First-principles data

TASK predicts that an As• defect bonded to one each of Al, Ga and In near the Al2O3/In0.5Ga0.5As(001) (As-terminated) interface (interface 2: In0.5Ga0.5As(001)/Al2O3, lower In0.5Ga0.5As face, As termination, 0.8 Å into In0.5Ga0.5As) (remark: one site in one model; shallow levels aren't counted; the defect moves or rebonds away from this site) has an equilibrium charge state with EF = E_VBM of In0.5Ga0.5As of 1 e and a stable charge state at the CBM of In0.5Ga0.5As of -1 e.